r2SCAN meta-GGA predicts that a Ga atom (neighbours O at 1.84, 1.84, 1.85 and 1.86 Å; nearest metal Zn at 2.76 Å) in amorphous Ga-Zn oxide (Ga:Zn = 1:2) (defect-free, quenched sample 1) (remark: not checked against measurements; a learned potential made the glass) has an initial-state gallium 1s core-electron binding energy minus its mean value in the film without defects of -0.07 eV.
RPBE + dilute-defect thermodynamics gives interstitial Pd in PdSi in Pnma (remark: not checked against measurements) an effective defect formation energy in the stoichiometric compound at low temperature of 1.99 eV.
r2SCAN + Landauer transport gives fcc Rh Σ5 (210)[001] symmetric tilt grain boundary with S segregant (interstitial, 3.1 solute atoms/nm²) (remark: this method missed its lab check on pure metals' clean boundaries; the solute changed the boundary's structure; may not be converged) a solute contribution to the specific grain boundary resistance of 0.132 fΩ m², a RA product of 0.441 fΩ m², an average reflection probability R of 50.9 % and a ballistic Landauer conductance per unit area of 1.155 ×10¹⁵ S/m².
ωB97M-V//ωB97X-D3(BJ) predicts that the dissociation of gas-phase BHBr2⁺ into BHBr⁺ and Br (remark: not checked against measurements) has a 0 K dissociation energy of 1.24 eV.
transition-state theory on r2SCAN+rVV10 gives the reaction Ge2H6(g) → GeH3* + GeH3* (dissociative adsorption) at the two atoms of one dimer (bare Si and bare Si) on otherwise hydrogen-terminated silicon (001)-(2×1) with one arsenic atom just below the adsorption site (2.36 nm² surface cell) (remark: this method missed its lab check on barriers) a log10 of the reaction rate per free site in s⁻¹ from the gas at 1 Torr and 400 °C of -0.6, a log10 of the reaction rate per free site in s⁻¹ from the gas at 1 Torr and 600 °C of 0.1, a log10 of the reaction rate per free site in s⁻¹ from the gas at 1 Torr and 800 °C of 0.5, a log10 of the reaction rate per free site in s⁻¹ from the gas at 1 Torr and 1000 °C of 0.9, a base-10 logarithm of the rate constant (s⁻¹) at 400 °C, with the adsorbed state as the initial state of 7.4 and a base-10 logarithm of the rate constant (s⁻¹) at 600 °C, with the adsorbed state as the initial state of 8.6.
r2SCAN+rVV10 gives the reaction 1/2 Cl2(g) → Cl(surface) on Cl adsorbed on clean Ir(111), coverage 1.3 nm⁻² (0.76 nm² surface cell) (remark: this method missed its lab check) a mean differential reaction energy over the range from zero to this coverage of -2.07 eV.
B3LYP-D4/C-PCM predicts that the first intermediate in the aqueous cleavage of the W-O bond of WO2(OH)-OWO2OH (a cluster model of WO3) by NH2OH (by its O) (3 further explicit waters, etchant at 1 mol/L, a path on which the metal first binds the new group; at this point: with the bond whole and a new group other than water on the metal) has a d(W–O) for the bond to the leaving group of 1.966 Å.
TASK on r2SCAN geometries predicts that In-doped Si3Ge (P-4m2, 6.25% of Ge sites substituted, 7.5×10²⁰ cm⁻³) (ordered alloy supercell, periodic charge-neutral doping, pristine r2SCAN lattice constants, SOC not included) (remark: not checked against measurements) has an Ω_cell × rms hole–dopant matrix element Mkk′ for k and k′ 0.57 Å⁻¹ apart at 0.32 eV from the band edge of 150 eV Å³.
r2SCAN on r2SCAN+rVV10 geometries gives a surface Co atom (bonded to 7 Si, and to Br of the adsorbate; 0.5 Å below the adsorbate-free surface's top heavy atom) beside reacted HBr (split into Br (on Co and Si) and H (on Co)) on bare CoSi2(111), ending in a Si-Co-Si trilayer (coverage 0.91 per nm²) (remark: other products may be lower) a ground-state Bader charge of Co of -0.81 e and a QTAIM charge of Co in the presence of the core hole, including the hole's charge of -0.56 e.
HSE06 hybrid DFT gives a Fe dopant on a Zr site in monoclinic ZrO2 (charge -1, spin 5/2, about C1 symmetry, nucleus: O with 3 Zr at 2.12 to 2.20 Å and 1 Fe at 2.34 Å, 2.34 Å from the atom with the most spin) a p-orbital spin population in the atom's PAW sphere of 0.033 electrons.
HSE06 on r2SCAN geometries predicts that a Zn atom (bonded to 4 O at 1.93 to 2.01 Å) (the lower in coupling of 2 such) in amorphous In-Ga-Zn oxide (In:Ga:Zn = 1:1:4) (defect-free, quenched sample 1) (remark: such values missed their lab check; a learned potential made the glass) has a ⁶⁷Zn quadrupole coupling constant (C_Q) of -20.0 MHz.
HSE06 hybrid DFT predicts that a N-site vacancy adjacent to a H interstitial in wurtzite AlN (charge +1, spin 1/2, about C1 symmetry, nucleus: Al with 4 N at 1.88 to 1.90 Å, 3.02 Å from the atom with the most spin) (remark: this charge is never the stable one) has an e²qQ/h of ²⁷Al of -1.97 MHz, an asymmetry parameter η of 0.78, a spin-up minus spin-down electron count in the atom's Voronoi cell of 0.006 electrons, a site-projected net spin of s character (PAW sphere) of 0.002 electrons, a p-orbital spin population in the atom's PAW sphere of 0.002 electrons and an integrated d spin density inside the atomic PAW sphere of 0.001 electrons.
RPBE on r2SCAN+rVV10 geometries gives single Sn atom on free-standing ML h-BN with an N-rich 5-7 tilt grain boundary (N-N bonds, misorientation 21.8°) (remark: not checked against measurements) a permeation barrier through the sheet from the upper side, relative to the adsorption site where the atom lands of 3.93 eV and a permeation barrier through the sheet from the lower side, relative to the adsorption site where the atom lands of 3.93 eV.
r2SCAN+rVV10 predicts that Ti3 cluster adsorbed on clean GaAs(110) (putative global minimum, including any reaction with the surface) (remark: this method missed its lab check; an atom lies within the surface; it reacts with the surface, and a lower structure may well be missing) has an island binding energy per atom with respect to well-separated adatoms (> 0 if bound) of 0.74 eV, an energy per atom relative to the bulk metal of 0.44 eV and an average energy per atom needed to remove all atoms of the cluster from the surface to vacuum as free atoms of 4.43 eV.
r2SCAN+rVV10 predicts that the etch step (*O)SiF3 + CF4(g) → *OCF3 + SiF4(g) (CF4 breaking the last Si-O back bond; once the site has reacted with 2 HF) on amorphous SiO2 with 4.1 OH per nm² (at the Si that starts bonded to F at 1.56, F at 1.57, F at 1.57 and O at 1.60 Å, whose 1.60 Å bond breaks, 1.45 nm² cell) (remark: one patch of a glass that a learned potential made; one site of one small amorphous model; the surface is metastable, as it has a lower form; so low a frequency is only rough) has a lower bound on the wavenumber of the unstable (imaginary) mode at the TS of 146 cm^-1.
scalar-relativistic LDA predicts that a single gas-phase pair of neutral Ni and Zr atoms (CM-frame energies, classical scattering off the repulsive wall of the lowest electronic state found) (remark: not checked against measurements) has a momentum-transfer cross section at 100 eV of 3.61 Å², a momentum-transfer cross section at 300 eV of 2.34 Å², a momentum-transfer cross section at 1000 eV of 1.36 Å² and a momentum-transfer cross section at 3000 eV of 0.719 Å².
r2SCAN+rVV10 predicts that a freestanding Ga2O3 membrane with (100) faces and 6 cation layers, taken from the β polymorph (C2/m) (Miller indices referred to a 12.2 × 3.0 × 5.8 Å cell, under -2% biaxial strain, clean surfaces) (remark: not checked against measurements) has a surface energy σ (mean of both faces, relative to the equally strained crystal) of 0.8 J/m2, an energy relative to the bulk β (C2/m) phase without strain of 161.6 meV per cation, an energy of the equally strained crystal that it was cut from relative to the bulk β (C2/m) phase without strain of 16.4 meV per cation and an absolute vacuum-level difference between the two surfaces of 0.00 eV.
DFT (PBEsol) gives disorder due to antisite defects in NiAl3 in Pnma (LRO parameter 0.00, ordered = 1, random = 0) (remark: the lattice partly rebuilt itself on relaxing; a cell changed shape, which a film might not allow) a shortest Ni–Ni distance of 2.37 Å, a minimum Ni–Al nearest-neighbor distance of 2.26 Å and a shortest Al–Al distance of 2.49 Å.
PBEsol + transition-state theory with r2SCAN vibrations predicts that Al3Os2 in I4/mmm (Al excess of 0.2 at.%) (remark: the same calculation in r2SCAN missed its lab check on diffusion in compounds; uses lower magnetic states in which it wasn't relaxed; a lower path may exist) has a local Arrhenius slope −kB ∂ln D/∂(1/T) at 300 °C for net-transport, non-tracer D of whole formula units along c of 5.05 eV, a log10 of the mass-transport (not tracer) diffusion coefficient of whole formula units in cm²/s at 100 °C along the c axis of -67.6, a log10 of the mass-transport (not tracer) diffusion coefficient of whole formula units in cm²/s at 300 °C along the c axis of -43.8 and a log10 of the mass-transport (not tracer) diffusion coefficient of whole formula units in cm²/s at 400 °C along the c axis of -37.2.
HISS gives self-trapped holes (a peroxide at charge +2) in amorphous In-Ga oxide (In:Ga = 1:2) (on atoms within a few Å of an O site at the top of the valence band, originally bonded to Ga at 1.80 Å, In at 2.13 Å, In at 2.20 Å) (remark: a learned potential made the glass; not checked against measurements, and a related check on crystals missed; a single hole may be bound too weakly; one site in one model) a correlation energy U of -0.73 eV.
r2SCAN+rVV10 gives Zn in place of Al at the 180° domain wall on (10-10) in wurtzite AlN (the zigzag inversion boundary IDB*, charge -1, one defect per 93 Å² of wall, wall moving held flat) (remark: not checked against measurements) a pristine-wall migration barrier for the same area of wall of 3.109 eV.
DD-PBE0 on r2SCAN+rVV10 geometries predicts that perovskite-type SrTiO3 ((001) film at +2% biaxial strain, space group Ima2) (remark: not checked against measurements) has a calculated energy band gap of 3.8 eV.
transition-state theory on HSE06-D3(BJ)//r2SCAN+rVV10 gives HfI4 adsorbed on a full inhibitor layer of acetic acid (bound by AcOH + NH2* → C2H3O2* + NH3; 4.3 per nm²) on NH2/NH-terminated amorphous Si3N4 (4.3 NH2/nm², 4.3 NH/nm²) (1.16 nm² supercell) (remark: not checked against measurements; one patch of a glass that a learned potential made; the slab has a lower form; with estimated vibrations) an Arrhenius parameter Ea of molecular desorption at 250 °C of 1.64 eV, a log10 of the first-order rate constant for molecular desorption in s⁻¹ at 150 °C of -0.3, a log10 of the first-order rate constant for molecular desorption in s⁻¹ at 250 °C of 3.4 and a log10 of the first-order rate constant for molecular desorption in s⁻¹ at 350 °C of 5.9.
HSE06 (partly with r2SCAN force constants) + T-matrix and Boltzmann transport gives a F substitutional in diamond cubic Si in Fd-3m (off-centre F configuration, q = +1, n_def = 1 × 10^20 cm^-3, phonon–electron scattering omitted) (remark: the same calculation in r2SCAN missed its lab check on dopants that give free carriers; from a small supercell, whose images affect the defect strongly; rough, as an atom is too loosely held to be harmonic; rough, as it relaxed to another structure than r2SCAN's; that move may be an artifact of one k-point; rough, as its distortion may be an artifact of one k-point) a mean phonon-defect scattering rate τ⁻¹ at a frequency of 1 THz of 82 ns⁻¹, a mean phonon-defect scattering rate τ⁻¹ at a frequency of 1.5 THz of 71 ns⁻¹, a mean phonon-defect scattering rate τ⁻¹ at a frequency of 2 THz of 39 ns⁻¹, a mean phonon-defect scattering rate τ⁻¹ at a frequency of 3 THz of 180 ns⁻¹, a mean phonon-defect scattering rate τ⁻¹ at a frequency of 4 THz of 190 ns⁻¹ and a mean phonon-defect scattering rate τ⁻¹ at a frequency of 6 THz of 190 ns⁻¹.
CCSD(T)//PBE0-D3(BJ) gives the gas-phase reaction Al(Me-amd)(CH3)2 → Al(CH3)3 + CH3NCNCH3 (Me-amd: N,N'-dimethylacetamidinate) (remark: not checked against measurements) a ΔrH(298 K) of 271.8 kJ mol⁻¹.
rev-vdW-DF2 predicts that atomic Si adlayer on Ru(10-15) (surface cell area 1.35 nm²) has an electron work function at a surface coverage of 14.8 nm⁻² of 4.84 eV and a q_Bader per adsorbate (average, 14.8 nm⁻²) of 0.26 e.
r2SCAN meta-GGA gives Si on Hf's site next to interstitial F in monoclinic HfO2 in P21/c (charge -1, C1 symmetry) a silicon–fluorine bond distance in the defect center of 1.530 Å and a total spin moment m_spin of 0 μ_B.
RPBE on r2SCAN geometries gives vacancy-mediated migration of Zn in MoSi2 in I4/mmm (Si sublattice, paired with V_Si, rich limits at the elemental references or the onset of spontaneous vacancy formation, other compounds not considered) (remark: the same calculation in r2SCAN missed its lab check; may not be converged with the cell's size; diffusion in real samples may be far faster) a Q with thermal equilibrium vacancies (Mo-rich limit) of 2.30 eV and a Q with thermal equilibrium vacancies (Si-rich limit) of 2.99 eV.
HSE06-D3(BJ)//r2SCAN+rVV10 gives the etch step (*Ge)SiF3 → *GeF + SiF2(g) (SiF2 leaving; once the site has reacted with 2 F2) on Si0.5Ge0.5(100)-(2×1), with one F on each dimer atom (at a site where one Si atom starts bonded to F at 1.56, F at 1.59, F at 1.59, Ge at 2.36 Å, 1.22 nm² cell) (remark: r2SCAN+rVV10 missed its lab check on barriers; a lower path may exist; one random arrangement of the alloy; other bonds change too; the products lie above the transition state; the saddle covers only part of the step; the saddle may be that of another motion) a reaction barrier of 2.71 eV and a largest cumulative energy rise from any state to a later one on the reaction and desorption pathway of 3.36 eV.
r2SCAN+rVV10 predicts that the reaction [C4H10O3P]* + Ru(tmm)(CO)3 → [C4H10O3P]Ru(tmm)(CO)2* + CO (Ru(tmm)(CO)3 = tricarbonyl(trimethylenemethane)ruthenium) at a full inhibitor layer of butylphosphonic acid (bound by BuPO3H2 + OH* → PC4H10O3* + H2O; 1.4 per nm²), less one molecule per cell, on amorphous WO3 with 4.1 OH per nm² (a model of tungsten's native oxide) (1.46 nm² cell) (remark: not checked against measurements; an unconfirmed saddle; one patch of a glass that a learned potential made) has a transition-state level, with the zero of energy at the separated reactants of 1.51 eV and an energy barrier with respect to the adsorbed state of 2.27 eV.
HSE06 hybrid DFT gives a W interstitial in Al7InN8 in Cm (ordered phase of the alloy) (remark: a lower state may be missing; spin-orbit coupling matters here, and is left out; less sure for a partly filled d or f shell; a charge may not be stable; an unsure finite-size correction; the host's gap may be too narrow; this method missed its lab check) a (+5/+6) defect level above the top of the valence band of 0.00 eV and a (+5/+6) defect level below the bottom of the conduction band of 4.55 eV.
r2SCAN meta-GGA gives a C substitutional adjacent to a N substitutional in diamond-cubic Ge in Fd-3m (experimental lattice constants, q = -1) (remark: such values missed their lab check; one k-point can split like atoms by about 0.3 eV) an initial-state chemical shift of the Ge 2p binding energy with respect to the defect-free host, averaged over 3 atoms located 2.8 Å from the center of the defect of 0.29 eV, an initial-state chemical shift of the Ge 2p binding energy with respect to the defect-free host, averaged over 3 atoms located 2.9 Å from the center of the defect of -0.26 eV, an initial-state chemical shift of the Ge 2p binding energy with respect to the defect-free host, averaged over 2 atoms located 4.0 Å from the center of the defect of -0.17 eV, an initial-state chemical shift of the Ge 2p binding energy with respect to the defect-free host, averaged over 3 atoms located 5.0 Å from the center of the defect of -0.25 eV, an initial-state chemical shift of the Ge 2p binding energy with respect to the defect-free host, averaged over 3 atoms located 5.1 Å from the center of the defect of -0.39 eV and an initial-state chemical shift of the Ge 2p binding energy with respect to the defect-free host, averaged over 2 atoms located 5.9 Å from the center of the defect of -0.28 eV.